## hydroxylated α-Al2O3(0001) with a bridging OH density of 15.3 nm⁻², band of the bend of OH bonded to two Al (the highest in wavenumber of 3 such; 8 modes per cell) at the reacting site before the step O-H* + HfI4 → O-HfI3* + HI, supercell cross-section 1.4 nm²
r²SCAN+rVV10 results
remark: such values missed their lab check in r2SCAN+rVV10
mean harmonic wavenumber weighted by IR intensity: 923 cm-1
harmonic band position after H → D exchange: 694 cm-1

## Si(100)-(2×1) with coadsorbed OH and H (one pair per dimer, all OH along one edge of the dimer row), band of the antisymmetric C-H stretch of CH3 bonded to Si (6 modes per cell) at the reacting site after the step O-H* + SiMe3(NMe2) → O-SiMe3* + HNMe2, supercell cross-section 1.2 nm²
GGA-PBEsol results
remark: the product may have lower forms
mean harmonic wavenumber weighted by IR intensity: 3035 cm-1

## β-Si3N4(0001) with NH2 and NH coverages of 6.0 and 6.0 nm⁻², gain peak (mostly the rock of CH3 bonded to N; the higher in wavenumber of 2 such) in the infrared difference spectrum (after less before, reacting groups only, field normal to the surface, 20 cm-1 line width) of the step N-H* + SiMe2(NMe2)2 → N-SiMe(NMe2)2* + CH4, supercell cross-section 1.5 nm²
r²SCAN+rVV10 results
remark: such values missed their lab check in r2SCAN+rVV10; the product may have lower forms
harmonic vibrational wavenumber ν̃: 1302 cm-1

## α-cristobalite SiO2(101) with a single-silanol density of 4.9 nm⁻², gain peak (mostly the O-H stretch of hydrogen-bonded OH bonded to Si) in the infrared difference spectrum (after less before, reacting groups only, field normal to the surface, 20 cm-1 line width) of the step O-H* + Hf(NEtMe)4 → O-Hf(NEtMe)3* + HNEtMe, supercell cross-section 1.6 nm²
r²SCAN+rVV10 results
remark: such values missed their lab check in r2SCAN+rVV10; the product may have lower forms
harmonic vibrational wavenumber ν̃: 2641 cm-1

## 4H-SiC(0001), with one H on each top Si atom, band of the Si-H stretch of SiH bonded to three C (5 modes per cell) at the reacting site before the step Si-H* + MoO2Cl2 → Si-MoO2Cl* + HCl, 1.0 nm² cell
r²SCAN+rVV10 results
mean harmonic wavenumber weighted by IR intensity: 2189 cm-1
anharmonic vibrational frequency in the Morse approximation: 2113 cm-1
harmonic band position after H → D exchange: 1575 cm-1

## HfO2(-111) (monoclinic, hydroxylated, terminal OH 2.3/nm², bridging OH 2.3/nm²), band of the bend of OH bonded to two Hf (the highest in wavenumber of 3 such; one mode per cell) at the reacting site after the step O-H* + MoO2Cl2 → O-MoO2Cl* + HCl, supercell cross-section 1.3 nm²
rev-vdW-DF2 results
remark: such values missed their lab check in r2SCAN+rVV10; the product may have lower forms
harmonic vibrational wavenumber ν̃: 1026 cm-1